Calculated properties

Formula & Space group & Case & Theory & Remark & Result \\
\hline
rutile SnO$_2$(110) hydroxylated with 4.7 terminal + 4.7 bridging OH nm⁻², with 2.3 OH nm⁻² exchanged for Br & - & 1.29 nm² cell & r²SCAN+rVV10 & from a provisional projection; sensitive to the slab's thickness & mean ICOHP per Br–Sn bond, added Br with 1 Sn neighbours -4.31 eV; mean ICOBI per Br–Sn bond, added Br with 1 Sn neighbours 0.64 \\
amorphous InZnO_x (In/Zn = 2/1) & - & Zn atom (bonded to 4 O; 2.94 Å from the defect) at an O vacancy holding two H (charge 0; as two H on metals; the missing O was bonded to 1 In and 2 Zn; nearest metals Zn at 2.0 Å, In at 2.1 Å, Zn at 2.3 Å, In at 3.4 Å and In at 3.4 Å) & HSE06 on r²SCAN geometries & such values missed their lab check; a learned potential made the glass & ⁶⁷Zn quadrupole coupling constant (C_Q) 16.5 MHz \\
M-phase (P21/c) HfO$_2$ ($\bar{1}$11) film with 6 layers of metal ions and vacuum on both sides & - & bare, doped with 1 Be for Hf and 1 O vacancy per 44 Å² cell, dopants in the second cation layer & LDA on r²SCAN+rVV10 geometries & the same calculation in r2SCAN+rVV10 missed its lab check; includes a move of the O vacancy to the surface & Be segregation energy from the middle of the slab, negative values favourable -0.731 eV per Be \\
vapor-phase conversion of MoI$_4$ to Mo(N(CH$_3$)$_2$)I3 by ligand exchange with SiH$_3$N(CH$_3$)$_2$ (byproduct SiH$_3$I) & - & - & ωB97M-V//ωB97X-D3(BJ) & not checked against measurements & enthalpic barrier at 298 K from infinitely separated reactants along the triplet reaction path 17.6 kJ/mol \\
ordered Hf$_{0.5}$Zr$_{0.5}$O$_2$ & Pc, monoclinic & (Ta$_{Hf}$–Al$_{Zr}$) defect complex, polar orthorhombic phase, Hf and Zr in alternate (001) planes, charge +1, spin 1/2, about C1 symmetry, nucleus: Zr with 7 O at 2.04 to 2.30 Å, 3.67 Å from the atom with the most spin & HSE & not checked against measurements; a lower, rearranged state exists; the sign means little, as η is near 1 & quadrupole interaction constant eQV_zz/h for zirconium-91 -19.4 MHz; η$_{EFG}$ 0.92 \\
NbSi$_2$ & P6$_2$22, hexagonal & point defect Os$_{i}$ & r²SCAN & not checked against measurements & solution energy of Os relative to bulk Os 3.04 eV \\
[MoO(C$_2$H$_6$O$_7$P$_2$)(OH)(H$_2$O)$_2$] in aqueous solution & - & octahedral, doublet, ligand bound by 2 phosphoryl O, protonated at alcohol O and phosphoryl O ×2; ligand, in any protonation state: 1-hydroxyethane-1,1-diphosphonate & ωB97M-V/SMD//B3LYP-D4 with 12 explicit outer waters & - & sum of IAO charges on the outer-shell water molecules 0.25 e \\
(101)-oriented α-cristobalite SiO$_2$ with surface concentrations of 2.4 × 10¹⁴ OSi(CH3)3/cm² and 2.4 × 10¹⁴ OH/cm² & - & C atom (in a molecule with no bond to the surface; bonded to 3 F and C) of intact adsorbed CF3COOH, coverage 0.61 per nm² & PBEsol ΔSCF on r²SCAN+rVV10 geometries & its lab check passed, but had no case like this; one of several forms of this termination; at best metastable, as a reacted form is lower & E$_B$(C 1s) (adsorbate-free surface E$_{vac}$ = 0, calibrated to one experimental line) 297.65 eV \\
CH* on CH$_3$C-precovered Ir(111), 5.8 CH$_3$C nm⁻² & - & 1.03 nm² cell & rev-vdW-DF2 & - & minimum adsorbate–surface C–Ir distance 2.00 Å; intra-adsorbate C–H bond length 1.10 Å \\
Ti substituting for Ni at the coincidence interface of NiAl(110) with N-terminated wurtzite AlN(000-1) & - & one solute atom per 0.93 nm², matched at 8:11 surface cells, rotated by 12.4°, AlN strained by 3.7% and -2.7% & r²SCAN & not checked against measurements; an idealized interface, with no sites tried inside the AlN; the conductor would break within itself first & E$_{seg}$^FS, substitutional solute from bulk NiAl to the NiAl fracture surface (negative = bound) -2.69 eV \\
Hf$_{0.5}$Zr$_{0.5}$O$_2$ in the monoclinic P21/c phase with cation-site fractions of 6.25% Gd and 3.12% Ti and a compensating O-site vacancy fraction of 1.56% & - & stress-free, one quasi-random Zr15Hf14Gd2TiO63 cell & r²SCAN+rVV10 & - & mass per unit volume 7.766 g/cc; effective polar optical phonon frequency 341 cm⁻¹ \\
Zr adatom on a freestanding h-BN monolayer & - & - & HSE & - & favored charge state with the Fermi energy at the gap centre 0.00 e; highest stable charge state 1 e; minimum stable charge state -1 e \\
alpha-Al$_2$O$_3$ & - & point defect Li$_{Al}$, charge -1, spin 1/2, about C1 symmetry, nucleus: Al with 6 O at 1.83 to 1.97 Å, 1.87 Å from the atom with the most spin & r²SCAN on HSE06 geometries & - & ²⁷Al nuclear quadrupole coupling constant (NQCC) -2.09 MHz; site spin magnetisation (Voronoi-cell integration) -0.007 electrons \\
reaction Ni(CH2CHCH2)(Cp)* → Ni(cyclo[CCHCHCHCH])(CH2CHCH2)* + H* on Si-terminated NiSi2(111) precovered with 5.2 H per nm² & - & 1.15 nm² cell & harmonic transition-state theory on r²SCAN+rVV10//rev-vdW-DF2 & the same calculation in rev-vdW-DF2 missed its lab check on clean surfaces' barriers; DFT didn't follow the whole path; may be too fast, as any rise to the separated fragments isn't counted & decadic logarithm of the forward rate coefficient in s⁻¹ at 200 °C 5.0; decadic logarithm of the forward rate coefficient in s⁻¹ at 300 °C 6.5; decadic logarithm of the forward rate coefficient in s⁻¹ at 400 °C 7.6; log10 γ (reaction probability per gas-phase collision with the surface, no blocking by the layer, 300 °C) 0.0 \\
m-ZrO$_2$ & - & (Y$_{Zr}$–Ta$_{Zr}$) defect complex, charge -1, spin 1/2, about C1 symmetry, nucleus: Zr with 7 O at 2.07 to 2.26 Å, 3.46 Å from the atom with the most spin & PBEsol on HSE06 geometries & not checked against measurements & quadrupole interaction constant eQV_zz/h for zirconium-91 -21.4 MHz \\
the aqueous equilibrium [Ag(NO3)(H2O)3] + NO3⁻ ⇌ [Ag(NO3)2(H2O)2]⁻ + H2O & - & ligand, in any protonation state: nitrate & LC-ωPBE-D3(BJ)/SMD//B3LYP-D4 with no outer waters & the same calculation in ωB97M-V/SMD missed its lab check; the method's mean absolute error on like measurements is 10.4 log units & decadic logarithm of the complexation constant at 25 °C -1.3 \\
third intermediate of the wet etch of Si₃N₄ by aqueous HF, for cleavage of the Si-N bond of the cluster Si(NHSiH$_3$)$_2$(NH$_2$)-NHSiH$_3$ & - & 3 further explicit waters, etchant at 1 mol/L, associative path; at this point: adduct & ωB97M-V/SMD//B3LYP-D4 & - & Wiberg bond order between the central Si and the leaving N 0.72; intrinsic atomic orbital (IAO) charge on the Si center 1.74 e; IAO charge on the leaving N -1.16 e; Wiberg bond order of the new Si–F bond 0.46 \\
the gas-phase dissociative electron attachment e⁻ + TaCl4(hfac) → TaCl4 + hfac⁻ & - & hfac: hexafluoroacetylacetonato & r²SCAN-D4//ωB97X-D3(BJ) & not checked against measurements & 0 K thermochemical limit for the reaction 0.29 eV \\
AlN (space group P63mc) doped with 1.3×10²¹ cm⁻³ As (2.78% of the N sublattice) & - & periodic array of neutral dopants, at the undoped r2SCAN lattice, no spin-orbit coupling & HSE06 on r²SCAN geometries & not checked against measurements & doped-to-undoped conduction band velocity ratio at the filling level for one electron per dopant, corrected for supercell band folding 0.96; spectral weight retained by the unfolded CB at the energy that one electron per dopant would fill it to 74 %; arsenic admixture in the conduction band at the level reached if each dopant gave one electron 1.0 %; projected weight of the undoped conduction band on the atom to be replaced, at the level one electron per dopant would reach 0.9 % \\
Al$_2$SiO$_5$ glass & - & reaction Si-O + H2 → Si-H + H-O of one molecule with one Si-O bond, at one 1.64 Å bond picked as typical, with the attacked Si bonded to 4 O, and the leaving O to 1 Si and 2 Al at angles of 128° and 132° to the bond, at the transition state & r²SCAN+rVV10 & a learned potential made the glass; other bonds change too & Bader effective charge of the Si being attacked 3.17 e; QTAIM charge of the leaving O atom -1.53 e; QTAIM charge of the molecule's attacking H atom -0.59 e; transferred-H Bader charge 0.50 e \\
anatase TiO2 & I41/amd & Ni on Ti's site, charge -2, spin 1, about D2d symmetry, nucleus: Ti with 6 O at 1.83 to 2.00 Å, 3.74 Å from the atom with the most spin, mean of 4 alike & r²SCAN on HSE06 geometries & hardly checked against measurements for such a metal; in a test radical the isotropic part was over 25% off the all-electron value & isotropic hyperfine parameter a for ⁴⁷Ti -0.58 MHz; axial component of the ⁴⁷Ti hyperfine tensor, (A∥ − a$_{iso}$)/2 -0.22 MHz \\
unpassivated clean GaAs(110) surface & - & reaction AsH3(g) → AsH2* + H* (dissociative adsorption; AsH2 goes to the Ga atom and H to the Bi atom) at two bonded surface atoms (bare Ga and bare Bi), 1.35 nm² cell & transition-state theory on HSE06-D3(BJ)//r²SCAN+rVV10 & r2SCAN+rVV10 missed its lab check on barriers & log10(rate/s⁻¹) per free site from the gas at 1 Torr, 400 °C 0.3; log10(rate/s⁻¹) per free site from the gas at 1 Torr, 550 °C 0.8; log10(rate/s⁻¹) per free site from the gas at 1 Torr, 700 °C 1.1; log10 k (s⁻¹) for barrier crossing from the adsorbed state, 400 °C 4.9; log10 k (s⁻¹) for barrier crossing from the adsorbed state, 550 °C 6.4; log10 k (s⁻¹) for barrier crossing from the adsorbed state, 700 °C 7.4 \\
amorphous InGaO_x (In/Ga = 1/1) & - & O atom (bonded to 2 In and 2 Ga; 3.32 Å from the defect) at an O vacancy holding one H (charge +1; as H on metal; the missing O was bonded to 1 In and 2 Ga; nearest metals Ga at 1.6 Å, In at 2.1 Å, Ga at 2.1 Å, In at 3.5 Å and Ga at 3.7 Å) & r²SCAN & not checked against measurements; a learned potential made the glass; without the cell's charged background, about 0.2 eV higher per unit of positive charge; with the core hole its sign may differ & initial-state ΔBE(O 1s) vs. the O mean in the defect-free film 0.47 eV; O 1s binding energy shift in the initial-state approximation, relative to the same atom without the defect -0.11 eV \\
As substituting for Si at the metastable form of the coincidence interface of Si-terminated NiSi2(111) with O-terminated α-quartz SiO2(0001) & - & substituting for Si 2.2 Å from the interface plane, one solute atom per 0.88 nm², matched at 7:4 surface cells, rotated by 19.1°, SiO2 strained by 2.4% and 2.4% & r²SCAN & not checked against measurements; an idealized interface, with no sites tried inside the SiO2; the partner has distorted; the clean interface may be only metastable & impurity segregation energy with respect to a substitutional lattice site in bulk NiSi$_2$ (negative if bound) -0.87 eV \\
Ti$_2$CN & I4$_1$/amd, tetragonal & point defect B$_{i}$, most stable site, B next to 1 N and 2 C and 1 Ti, B taken from B2H6 with release of H2 & r²SCAN+rVV10 on rescaled r²SCAN geometries & not checked against measurements & solution energy E$_{sol}$ excluding zero-point energy 3.82 eV; solution energy including r2SCAN zero-point energy 3.52 eV \\
unpassivated clean InSb(110) surface & - & reaction CBr4(g) → CBr3* + Br* (dissociative adsorption; CBr3 goes to the Sb atom and Br to the In atom) at two bonded surface atoms (bare In and bare Sb), 1.80 nm² cell & transition-state theory on HSE06-D3(BJ)//r²SCAN+rVV10 & r2SCAN+rVV10 missed its lab check on barriers; its electronic state is in doubt & log10(rate/s⁻¹) per free site from the gas at 1 Torr, 300 °C 2.9; log10(rate/s⁻¹) per free site from the gas at 1 Torr, 400 °C 2.9; log10(rate/s⁻¹) per free site from the gas at 1 Torr, 500 °C 2.8 \\
amorphous GaZnO_x (Ga/Zn = 1/5) & - & O atom (bonded to 1 Ga and 2 Zn; 1.67 Å from the defect) at interstitial H (charge +1; as a hydroxyl; nearest metals Zn at 2.5 Å, Ga at 2.5 Å, Zn at 2.5 Å, Zn at 2.6 Å and Zn at 2.7 Å) & LAK on r²SCAN geometries & such values missed their lab check; a learned potential made the glass & ¹⁷O quadrupolar coupling constant C_Q 4.09 MHz \\
HfO$_2$ on (001)-oriented Si & - & Hf atom (bonded to 6 O at 2.00 to 2.21 Å; 3.8 Å from the defect's centre; 5.6 Å into the amorphous HfO2 from the interface) at an O vacancy (charge 0; 6.6 Å into the amorphous HfO2 from the interface) in a stack & PBEsol ΔSCF on HSE06 geometries & atoms' shifts narrowly missed their lab check; one small model of the interface; the frozen core made Hf's shifts 21% too large in test molecules & core-level shift (CLS) of Hf 4f from its mean binding energy inside the pristine (defect-free) amorphous HfO$_2$ -0.41 eV; hafnium 4f chemical shift excluding final-state screening, referred to the average photoemission line inside the amorphous HfO$_2$ film without the defect -0.40 eV; total minus initial-state Hf 4f BE shift, both measured from the mean line inside the amorphous HfO$_2$ with the defect absent -0.01 eV \\
Cu & Fm-3m & V-C pair (V on Cu's site and interstitial C), 108-site supercell, 1.83 Å apart, sharing 4 host neighbours, C beside 5 Cu & r²SCAN & not checked against measurements & binding energy of the complex (positive if association is favoured) 0.994 eV \\
monoclinic HfO$_2$ & P2$_1$/c, monoclinic & (Ti$_{Hf}$–Sn$_{Hf}$) defect complex, charge +1, spin 1/2, about C1 symmetry, nucleus: O with 3 Hf at 2.03 to 2.15 Å, 2.72 Å from the atom with the most spin & PBEsol on HSE06 geometries & - & isotropic part of the ¹⁷O hyperfine tensor -5.32 MHz; ¹⁷O anisotropic hfi parameter (A∥ − a)/2 -10.0 MHz; ¹⁷O nuclear quadrupole coupling e²Qq/h 0.96 MHz; site spin magnetisation (Voronoi-cell integration) 0.064 electrons \\
reaction Ru(C6H6)(tmm)* + O* → Ru(cyclo[CCHCHCHCHCH])(tmm)* + OH* on Ru(0001) & - & tmm: trimethylenemethane & harmonic transition-state theory on rev-vdW-DF2 & this method missed its lab check on barriers; an adsorbate's ring lies on the surface, and has nearly left its metal & common logarithm of the rate constant of the back reaction in s⁻¹ per site, at 300 °C and unit coverages -21.8 \\
Zn2SnO4 & P4122 & Be on Zn's site, on the 4a site with 6 O neighbours at a mean 2.13 Å, with the pure elements as reservoirs & rev-vdW-DF2 with HSE06 band edges & not checked against measurements & formation energy (E$_F$ = E$_g$/2) -1.79 eV; preferred defect charge q with the electron chemical potential at mid-gap 0.00 e \\